Calculated properties

r2SCAN on HSE06 geometries run on monoclinic ZrO2, complex formed by carbon at the oxygen position and chlorine at the oxygen position (CO–ClO), charge -2, spin 1/2, on the O site with 4 Zr at a mean 2.21 Å and the O site with 3 Zr at a mean 2.09 Å, about C1 symmetry, nucleus: C with 4 Zr at 2.13 to 2.21 Å, part of the defect, 4.83 Å from the atom with the most spin finished: Voronoi spin population of the atom = 0.000 electrons
DFT-HSE06 run on m-hafnium dioxide, Hf-site Tc, charge -1, spin 1, about C1 symmetry, nucleus: Tc with 6 O at 2.00 to 2.23 Å, part of the defect and with the most spin finished: Voronoi spin population of the atom = 1.697 electrons, local s-channel spin population (PAW-sphere projection) = 0.007 electrons, integrated p spin density inside the atomic PAW sphere = 0.005 electrons, atomic d spin population ρd (PAW sphere) = 1.573 electrons, f-orbital spin population in the atom's PAW sphere = 0.001 electrons
DD-PBE0 on HSE06 geometries run on zinc-blende SiGe, silver at the silicon position (AgSi), an ordered alloy, charge -1, spin 1, about C3v symmetry, nucleus: Ag with 4 Ge at 2.44 to 2.51 Å, part of the defect and with the most spin (remark: the ground state is unsure) finished: Voronoi spin population of the atom = 0.274 electrons
DD-PBE0 on HSE06 geometries run on cubic diamond (C), cobalt substitutional (CoC), charge 0, spin 1/2, about C2v symmetry, nucleus: Co with 4 C at 1.73 to 1.75 Å, part of the defect and with the most spin finished: Voronoi spin population of the atom = 0.533 electrons
r2SCAN on HSE06 geometries run on cubic BN, complex formed by magnesium at the boron position and a hydrogen interstitial defect (Mg_{B}–H_{i}), charge +1, spin 1/2, about Cs symmetry, nucleus: N with 3 B at 1.52 Å and 1 Mg at 1.86 Å, with the most spin (remark: probably depends on the cell's size) finished: Voronoi spin population of the atom = 0.223 electrons
r2SCAN on HSE06 geometries run on wurtzite AlN (P6_3mc, #186), iridium at the aluminum position (IrAl), charge -2, spin 1, about C3v symmetry, nucleus: Ir with 4 N at 2.03 to 2.25 Å, part of the defect and with the most spin finished: Voronoi spin population of the atom = 1.270 electrons
DFT-HSE06 run on zircon-type HfSiO4, complex formed by boron at the silicon position and nitrogen at the oxygen position (BSi–NO), charge +3, spin 1/2, about C1 symmetry, nucleus: Si with 4 O at 1.62 to 1.64 Å, 3.06 Å from the atom with the most spin finished: Voronoi spin population of the atom = 0.001 electrons
PBEsol on HSE06 geometries run on diamond cubic Si (Fd-3m), Bi on Si's site next to Pt on Si's site, charge 0, spin 1/2, about Cs symmetry, nucleus: Si with 3 Si at 2.34 Å and 1 Bi at 2.62 Å, 4.34 Å from the atom with the most spin, mean of 2 alike (remark: the ground state is unsure) finished: Voronoi spin population of the atom = 0.043 electrons
r2SCAN on HSE06 geometries run on 4H-SiC (P63mc), Ir on Si's site, 4H polytype, charge 0, spin 1/2, on the hexagonal site of Si, about Cs symmetry, nucleus: Si with 4 C at 1.88 to 1.90 Å, 3.1 Å from the atom with the most spin, mean of 2 alike finished: Voronoi spin population of the atom = 0.007 electrons
DD-PBE0 on HSE06 geometries run on ZrSiO4 (I4_1/amd, #141), oxygen divacancy (VO–VO), charge +1, spin 1/2, about C2v symmetry, nucleus: Si with 4 O at 1.63 to 1.65 Å, 5.47 Å from the atom with the most spin, mean of 2 alike finished: Voronoi spin population of the atom = 0.003 electrons
PBEsol on HSE06 geometries run on rutile (TiO2), platinum at the titanium position (PtTi), charge +2, spin 1, about C1 symmetry, nucleus: Pt with 6 O at 1.91 to 1.97 Å, part of the defect, 1.91 Å from the atom with the most spin finished: Voronoi spin population of the atom = 0.507 electrons
r2SCAN on HSE06 geometries run on MgO (magnesium oxide) (Fm-3m, #225), iron at the magnesium position (FeMg), charge -1, spin 3/2, about D2h symmetry, nucleus: O with 5 Mg at 2.00 to 2.08 Å and 1 Fe at 2.23 Å, 2.23 Å from the atom with the most spin, mean of 4 alike finished: Voronoi spin population of the atom = 0.026 electrons
PBEsol on HSE06 geometries run on α-Al2O3 (R-3c, #167), complex formed by hafnium at the aluminum position and yttrium at the aluminum position (HfAl–YAl), charge 0, spin 1/2, about C3 symmetry, nucleus: Hf with 6 O at 2.04 to 2.14 Å, part of the defect and with the most spin finished: Voronoi spin population of the atom = 0.462 electrons
r2SCAN on HSE06 geometries run on zinc-blende GaAs, tungsten interstitial defect (W_{i}), charge +3, spin 3/2, about Td symmetry, nucleus: W with 4 Ga at 2.69 to 2.70 Å and 6 As at 2.80 to 2.81 Å, part of the defect and with the most spin finished: Voronoi spin population of the atom = 2.022 electrons
DD-PBE0 on HSE06 geometries run on cubic Y2O3, complex formed by the oxygen self-interstitial and the oxygen self-interstitial (O_{i}–O_{i}), charge -1, spin 1/2, about C1 symmetry, nucleus: Y with 7 O at 2.22 to 2.47 Å, 2.31 Å from the atom with the most spin (remark: this charge is never the stable one) finished: Voronoi spin population of the atom = 0.009 electrons
r2SCAN on HSE06 geometries run on zinc-blende GaP (F-43m), Cu on Ga's site, charge -1, spin 1/2, about C1 symmetry, nucleus: Ga with 4 P at 2.34 to 2.37 Å, 3.87 Å from the atom with the most spin finished: Voronoi spin population of the atom = -0.001 electrons
DD-PBE0 on HSE06 geometries run on rutile SnO2 (P4_2/mnm, #136), cobalt at the tin position (CoSn), charge 0, spin 1/2, about D2h symmetry, nucleus: Sn with 6 O at 2.04 to 2.11 Å, 3.66 Å from the atom with the most spin, mean of 4 alike finished: Voronoi spin population of the atom = 0.000 electrons
r2SCAN on HSE06 geometries run on tetragonal SrTiO3 (I4/mcm, #140), platinum at the titanium position (PtTi), charge -1, spin 1/2, about C1 symmetry, nucleus: Ti with 6 O at 1.81 to 2.06 Å, 3.94 Å from the atom with the most spin (remark: some of the distortion may be the host's own) finished: Voronoi spin population of the atom = 0.060 electrons
DD-PBE0 on HSE06 geometries run on diamond-cubic Ge, phosphorus–vacancy pair (PGe–VGe), at the measured lattice, charge 0, spin 1/2, about Cs symmetry, nucleus: Ge with 3 Ge at 2.47 to 2.56 Å, 3.51 Å from the atom with the most spin, mean of 2 alike (remark: probably depends on the cell's size; sensitive to the k-mesh) finished: Voronoi spin population of the atom = 0.040 electrons
PBEsol on HSE06 geometries run on quartz (SiO2) (P3_221, #154), complex formed by boron at the silicon position and hafnium at the silicon position (BSi–HfSi), charge 0, spin 1/2, about C1 symmetry, nucleus: Si with 4 O at 1.61 to 1.63 Å, 3.89 Å from the atom with the most spin finished: Voronoi spin population of the atom = -0.001 electrons
PBEsol on HSE06 geometries run on wurtzite GaN (P63mc), Sc on Ga's site next to a vacancy of N, charge -1, spin 1, about Cs symmetry, nucleus: Ga with 4 N at 1.94 to 1.95 Å, 5.08 Å from the atom with the most spin (remark: the ground state is unsure) finished: Voronoi spin population of the atom = 0.014 electrons
DD-PBE0 on HSE06 geometries run on Si2N2O (Cmc21), Ni on Si's site, charge -2, spin 1, about C1 symmetry, nucleus: Si with 1 O at 1.57 Å and 3 N at 1.74 to 1.75 Å, 3.06 Å from the atom with the most spin finished: Voronoi spin population of the atom = 0.004 electrons
DD-PBE0 on HSE06 geometries run on hexagonal La2O3 (P-3m1), Y on La's site next to Y on La's site, charge +1, spin 1/2, about Cs symmetry, nucleus: La with 7 O at 2.33 to 2.93 Å, 2.93 Å from the atom with the most spin finished: Voronoi spin population of the atom = -0.001 electrons
r2SCAN on HSE06 geometries run on HfZrO4 (hafnium zirconium oxide) (Pc, #7), complex formed by scandium at the hafnium position and scandium at the hafnium position (ScHf–ScHf), polar orthorhombic phase, Hf and Zr in alternate (001) planes, charge -1, spin 1/2, about C1 symmetry, nucleus: O with 1 Hf at 2.02 Å, 1 Zr at 2.12 Å and 1 Sc at 2.16 Å, 2.68 Å from the atom with the most spin (remark: this charge is never the stable one) finished: Voronoi spin population of the atom = 0.059 electrons
r2SCAN on HSE06 geometries run on beta-Si3N4, complex formed by carbon at the silicon position and germanium at the silicon position (CSi–GeSi), charge -1, spin 1/2, about C1 symmetry, nucleus: Si with 4 N at 1.73 to 1.75 Å, 2.71 Å from the atom with the most spin finished: Voronoi spin population of the atom = 0.016 electrons